Simulation summary

compound & case & method & remark & result \\
\hline
amorphous Ta3N5 & reaction Ta-N + CH3OH → Ta-OCH3 + H-N of one molecule with one Ta-N bond, at one 2.11 Å bond picked for a low transition state, with the attacked Ta bonded to 6 N, and the leaving N to 4 Ta at angles of 95°, 119° and 148° to the bond & PBE0-D3(BJ) on r2SCAN+rVV10 geometries & barely checked against measurements; a learned potential made the glass; other bonds change too; probably about 0.2 eV too low, to judge by coupled cluster on molecules; the search is unsure in glasses with a metal; the attacked bond doesn't fully break & transition state energy E_TS (referenced to the free gas and pristine glass) 0.90 eV; barrier height from the molecule's lowest-energy configuration adjacent to the bond 0.64 eV \\
amorphous SiOCN with 11 at.% H (Si40O40N18C10H14 model) & reaction Si-O + CH3OH → Si-OCH3 + H-O of one molecule with one Si-O bond, at one 1.63 Å bond picked for a low transition state, with the attacked Si bonded to 4 O, and the leaving O to 2 Si at an angle of 144° to the bond & r2SCAN on r2SCAN+rVV10 geometries & barely checked against measurements; the glass is a bond-switching model; probably about 0.2 eV too low, to judge by coupled cluster on molecules & transition state energy E_TS (referenced to the free gas and pristine glass) 0.39 eV; barrier height from the molecule's lowest-energy configuration adjacent to the bond 0.84 eV \\
amorphous-phase GeS2 & reaction Ge-S + HBr → Ge-Br + H-S of one molecule with one Ge-S bond, lowest found in a search over such bonds & r2SCAN on r2SCAN+rVV10 geometries & barely checked against measurements; a learned potential made the glass; probably about 0.2 eV too low, to judge by coupled cluster on molecules; the molecule may have easier ways to react & transition state energy E_TS (referenced to the free gas and pristine glass) 0.16 eV \\
α-cristobalite SiO2(101) at a hydroxyl coverage of 4.9 nm⁻² (one OH per silanol Si) & reaction O-W(NtBu)2(NMe2)* + NH3 → O-W(NtBu)(NH2)(NHtBu)(NMe2)* (addition across a double bond; following O-H* + W(NtBu)2(NMe2)2 → O-W(NtBu)2(NMe2)* + HNMe2; the grafted W is bonded to one O of the surface), 1.63 nm² cell & HSE06-D3(BJ)//r2SCAN+rVV10 & not checked against measurements & energy of the activated complex with the isolated reactants taken as zero 0.98 eV; activation energy of the backward reaction 0.69 eV \\
amorphous-phase La2Si2O7 & reaction Si-O + H2S → Si-SH + H-O of one molecule with one Si-O bond, at one 1.61 Å bond picked for a low transition state, with the attacked Si bonded to 4 O, and the leaving O to 1 Si and 2 La at angles of 99° and 109° to the bond & rev-vdW-DF2 on r2SCAN+rVV10 geometries & barely checked against measurements; a learned potential made the glass; other bonds change too; probably about 0.2 eV too low, to judge by coupled cluster on molecules; the search is unsure in glasses with a metal; the attacked bond doesn't fully break & transition state energy E_TS (referenced to the free gas and pristine glass) 1.66 eV \\
amorphous-phase Nb2O5 & reaction Nb-O + NH3 → Nb-NH2 + H-O of one molecule with one Nb-O bond, at one 3.39 Å bond picked for a low transition state, with the attacked Nb bonded to 5 O, and the leaving O to 2 Nb at angles of 113° and 134° to the bond & PBE0-D3(BJ) on r2SCAN+rVV10 geometries & barely checked against measurements; a learned potential made the glass; other bonds change too; probably about 0.2 eV too low, to judge by coupled cluster on molecules; the search is unsure in glasses with a metal; the attacked bond doesn't fully break; counted from a lower form of the glass & transition state energy E_TS (referenced to the free gas and pristine glass) -0.02 eV \\
borosilicate glass with an atomic ratio B:Si = 4:15 (modeled as Si30B8O72) & reaction Si-O + HCl → Si-Cl + H-O of one molecule with one Si-O bond, mean over 3 typical bonds & r2SCAN on r2SCAN+rVV10 geometries & barely checked against measurements; the glass is a bond-switching model; probably about 0.2 eV too low, to judge by coupled cluster on molecules & transition state energy E_TS (referenced to the free gas and pristine glass) 1.81 eV; barrier height from the molecule's lowest-energy configuration adjacent to the bond 1.64 eV \\
p-OSG (SiCOH) with 2 CH3 per 3 Si (cell composition Si27C18O45H54) & reaction Si-CH3 + H2S → Si-SH + CH4 of one molecule with one Si-CH3 bond, at one 1.84 Å bond picked as typical, with the attacked Si bonded to 3 O and 1 C, and the leaving C to 3 H and 1 Si at angles of 110°, 111° and 111° to the bond & PBE0-D3(BJ) on r2SCAN+rVV10 geometries & barely checked against measurements; the glass is a bond-switching model; probably about 0.2 eV too low, to judge by coupled cluster on molecules & transition state energy E_TS (referenced to the free gas and pristine glass) 2.23 eV; barrier height from the molecule's lowest-energy configuration adjacent to the bond 2.63 eV \\
Si-rich a-SiN:H with 13 at.% H (Si52N56H16 model) & reaction Si-Si + NH3 → Si-NH2 + H-Si of one molecule with one Si-Si bond, at one 2.37 Å bond picked as typical, with the attacked Si bonded to 2 N and 2 Si, and the leaving Si to 1 H, 2 N and 1 Si at angles of 100°, 114° and 119° to the bond & PBE0-D3(BJ) on r2SCAN+rVV10 geometries & barely checked against measurements; the glass is a bond-switching model; other bonds change too; probably about 0.2 eV too low, to judge by coupled cluster on molecules; the highest of 2 saddles; a higher saddle may lie on the way & transition state energy E_TS (referenced to the free gas and pristine glass) 2.62 eV; barrier height from the molecule's lowest-energy configuration adjacent to the bond 3.25 eV \\
amorphous-phase GeSe & reaction Ge-Se + NH3 → Ge-NH2 + H-Se of one molecule with one Ge-Se bond, mean over 3 typical bonds & rev-vdW-DF2 on r2SCAN+rVV10 geometries & barely checked against measurements; a learned potential made the glass; probably about 0.2 eV too low, to judge by coupled cluster on molecules; many such bonds gave no path; at some sites the attacked bond doesn't fully break; a higher saddle may lie on the way; at some sites a higher saddle may lie on the way & transition state energy E_TS (referenced to the free gas and pristine glass) 1.60 eV \\
B- and P-doped silica glass with B:P:Si = 3:2:14 (simulated as Si28B6P4O75) & reaction B-O + CH3OH → B-OCH3 + H-O of one molecule with one B-O bond, at one 1.36 Å bond picked as typical, with the attacked B bonded to 3 O, and the leaving O to 1 B and 1 Si at an angle of 124° to the bond & rev-vdW-DF2 on r2SCAN+rVV10 geometries & barely checked against measurements; the glass is a bond-switching model; probably about 0.2 eV too low, to judge by coupled cluster on molecules & transition state energy E_TS (referenced to the free gas and pristine glass) 1.21 eV; barrier height from the molecule's lowest-energy configuration adjacent to the bond 1.80 eV \\
amorphous-phase Zn2SiO4 & reaction Zn-O + H2 → Zn-H + H-O of one molecule with one Zn-O bond, at one 1.94 Å bond picked as typical, with the attacked Zn bonded to 4 O, and the leaving O to 1 Si and 2 Zn at angles of 101° and 134° to the bond & rev-vdW-DF2 on r2SCAN+rVV10 geometries & barely checked against measurements; a learned potential made the glass; other bonds change too; probably about 0.2 eV too low, to judge by coupled cluster on molecules; the search is unsure in glasses with a metal; reducing the cations instead may be far more favourable & transition state energy E_TS (referenced to the free gas and pristine glass) 1.95 eV; barrier height from the molecule's lowest-energy configuration adjacent to the bond 1.40 eV \\
a-Si:H with 10 at.% H (H12Si108 model) & reaction Si-Si + HCl → Si-Cl + H-Si of one molecule with one Si-Si bond, at one 2.29 Å bond picked for a low transition state, with the attacked Si bonded to 4 Si, and the leaving Si to 4 Si at angles of 62°, 111° and 138° to the bond & r2SCAN on r2SCAN+rVV10 geometries & barely checked against measurements; a learned potential made the glass; some cells of the glass have a lower form; probably about 0.2 eV too low, to judge by coupled cluster on molecules; the attacked bond doesn't fully break & transition state energy E_TS (referenced to the free gas and pristine glass) 0.22 eV \\
amorphous SiBCN with 8 at.% H (Si28B24N54C8H10 model) & reaction B-N + CH3OH → B-OCH3 + H-N of one molecule with one B-N bond, at one 1.51 Å bond picked as typical, with the attacked B bonded to 2 N and 1 C, and the leaving N to 1 B and 2 Si at angles of 124° and 140° to the bond & rev-vdW-DF2 on r2SCAN+rVV10 geometries & barely checked against measurements; the glass is a bond-switching model; this glass's gap and easiest reactions may be those of defects; probably about 0.2 eV too low, to judge by coupled cluster on molecules; the attacked bond doesn't fully break & transition state energy E_TS (referenced to the free gas and pristine glass) 2.16 eV; barrier height from the molecule's lowest-energy configuration adjacent to the bond 2.74 eV \\
amorphous-phase Hf2Si2O5N2 & reaction Si-N + HCl → Si-Cl + H-N of one molecule with one Si-N bond, at one 1.7 Å bond picked for a low transition state, with the attacked Si bonded to 3 O and 1 N, and the leaving N to 2 Si and 2 Hf at angles of 88°, 121° and 142° to the bond & r2SCAN+rVV10 & barely checked against measurements; a learned potential made the glass; probably about 0.2 eV too low, to judge by coupled cluster on molecules; the search is unsure in glasses with a metal; the highest of 2 saddles; the attacked bond doesn't fully break & transition state energy E_TS (referenced to the free gas and pristine glass) 0.76 eV \\
amorphous-phase As2Se3 & reaction As-As + HF → As-F + H-As of one molecule with one As-As bond, at one 2.55 Å bond picked for a low transition state, with the attacked As bonded to 2 Se and 1 As, and the leaving As to 2 Se and 1 As at angles of 101° and 103° to the bond & PBE0-D3(BJ) on r2SCAN+rVV10 geometries & barely checked against measurements; a learned potential made the glass; other bonds change too; probably about 0.2 eV too low, to judge by coupled cluster on molecules; the highest of 3 saddles & transition state energy E_TS (referenced to the free gas and pristine glass) 0.92 eV; barrier height from the molecule's lowest-energy configuration adjacent to the bond 1.36 eV \\